Calculated properties

Compound & Case & Method & Remark & Lower limit of log_10[R_uptake(Ru(0001))/R_uptake(SiO2)] at 250 °C & Upper limit of log10 of the uptake rate on Ru(0001) over that on SiO2 at 250 °C \\
\hline
bare Ru(0001) versus amorphous SiO2 with 4.1 OH per nm² & initial uptake of MoCl5 after the inhibitor butylphosphonic acid (100 Pa; a layer with a one-molecule gap in each cell wherever it stays), precursor at 10 Pa & transition-state theory on rev-vdW-DF2//r2SCAN+rVV10 (no better than guessing on published processes) & this method missed its lab check on sticking probabilities; first steps on ideal surfaces, not a film's selectivity; one patch of a glass that a learned potential made; the limits are for a further step that takes 1 s or no time; the slab has a lower form; this approach missed its lab check on selectivity & -1.2 & 0.9 \\